SevenNet-l3i5 (machine-learned potential) gives tetragonal Gd2AsO2 (I4/mmm) an elastic constant C44 of 9.82 GPa, a ν (Hill average) of 0.330, an isotropic aggregate V_P of 3.656 km s⁻¹, an isotropic aggregate V_S of 1.842 km s⁻¹ and a Debye temperature (elastic) of 230.5 K.
HSE predicts that cubic Ta2CrCu (Fm-3m) has an elastic constant C44 of 57.64 GPa, a ν (Hill average) of 0.381, an isotropic aggregate V_P of 4.679 km s⁻¹, an isotropic aggregate V_S of 2.053 km s⁻¹ and a Debye temperature (elastic) of 280.7 K.
HSE gives Ge4S7Te (R3m) an elastic constant C44 of 23.85 GPa, a ν (Hill average) of 0.274, an isotropic aggregate V_P of 4.685 km s⁻¹, an isotropic aggregate V_S of 2.613 km s⁻¹ and a Debye temperature (elastic) of 315.4 K.
PET-OMAD-S (machine-learned potential) gives tetragonal InGa2AlP4 (I-4) an elastic constant C44 of 49.91 GPa, a ν (Hill average) of 0.284, a calculated Vickers hardness (empirical relation) of 5.792 GPa, an isotropic aggregate V_P of 5.687 km s⁻¹, an isotropic aggregate V_S of 3.125 km s⁻¹ and a Debye temperature (elastic) of 373.5 K.
PET-OMAD-S (machine-learned potential) gives tetragonal MgCdHg2Te4 (I-42m) an elastic constant C44 of 14.63 GPa, a ν (Hill average) of 0.383, an isotropic aggregate V_P of 2.802 km s⁻¹, an isotropic aggregate V_S of 1.220 km s⁻¹ and a Debye temperature (elastic) of 126.4 K.
PET-OMAD-S (machine-learned potential) predicts that trigonal GeSi3 (P-3m1) has an elastic constant C44 of 40.21 GPa, a ν (Hill average) of 0.257, a calculated Vickers hardness (empirical relation) of 7.243 GPa, an isotropic aggregate V_P of 6.809 km s⁻¹, an isotropic aggregate V_S of 3.894 km s⁻¹ and a Debye temperature (elastic) of 470.0 K.
PET-OMAD-S (machine-learned potential) predicts that La2PSe (R-3m) has an elastic constant C44 of 54.51 GPa, a ν (Hill average) of 0.303, an isotropic aggregate V_P of 4.293 km s⁻¹, an isotropic aggregate V_S of 2.280 km s⁻¹ and a Debye temperature (elastic) of 252.1 K.
PET-OMat-S (machine-learned potential) predicts that trigonal In4NP2Sb (P3m1) has an elastic constant C44 of 19.60 GPa, a ν (Hill average) of 0.325, a calculated Vickers hardness (empirical relation) of 3.210 GPa, an isotropic aggregate V_P of 3.943 km s⁻¹, an isotropic aggregate V_S of 2.006 km s⁻¹ and a Debye temperature (elastic) of 226.5 K.
PET-OMat-S+D3(BJ) (machine-learned potential) predicts that hexagonal RbZnP (P6_3/mmc) has an elastic constant C44 of 14.65 GPa, a ν (Hill average) of 0.236, an isotropic aggregate V_P of 4.248 km s⁻¹, an isotropic aggregate V_S of 2.497 km s⁻¹ and a Debye temperature (elastic) of 278.9 K.
PET-OMAD-S (machine-learned potential) gives hexagonal Ti4CuInC2 (P-6m2) (remark: doubtful: the cell is unstable against strain in DFT) an elastic constant C44 of 51.26 GPa, a ν (Hill average) of 0.287, an isotropic aggregate V_P of 6.113 km s⁻¹, an isotropic aggregate V_S of 3.342 km s⁻¹ and a Debye temperature (elastic) of 464.6 K.
GGA-PBEsol predicts that cubic ZrIrBi (F-43m) has an elastic constant C44 of 60.55 GPa, a ν (Hill average) of 0.317, an isotropic aggregate V_P of 4.292 km s⁻¹, an isotropic aggregate V_S of 2.220 km s⁻¹ and a Debye temperature (elastic) of 264.5 K.
GGA-PBEsol predicts that rhombohedral Rb2Li2SrP2 (R-3m) has an elastic constant C44 of 0.46 GPa and a ν (Hill average) of 0.208.
PET-OMat-S (machine-learned potential) predicts that tetragonal Mn2GaGe (I4mm) has an elastic constant C44 of 79.50 GPa, a ν (Hill average) of 0.231, an isotropic aggregate V_P of 5.527 km s⁻¹, an isotropic aggregate V_S of 3.268 km s⁻¹ and a Debye temperature (elastic) of 450.8 K.
AM05 gives cubic SnPtGe (F-43m) an elastic constant C44 of 13.63 GPa, a ν (Hill average) of 0.428, an isotropic aggregate V_P of 3.660 km s⁻¹, an isotropic aggregate V_S of 1.300 km s⁻¹ and a Debye temperature (elastic) of 160.8 K.
PET-OMAD-S (machine-learned potential) predicts that SrLaAg2P2 (P-3m1) has an elastic constant C44 of 38.57 GPa, a ν (Hill average) of 0.251, an isotropic aggregate V_P of 4.416 km s⁻¹, an isotropic aggregate V_S of 2.545 km s⁻¹ and a Debye temperature (elastic) of 299.1 K.
GGA-PBEsol gives cubic Cs2CdSnI6 (Fm-3m) an elastic constant C44 of 6.26 GPa, a ν (Hill average) of 0.315, an isotropic aggregate V_P of 2.585 km s⁻¹, an isotropic aggregate V_S of 1.345 km s⁻¹ and a Debye temperature (elastic) of 127.4 K.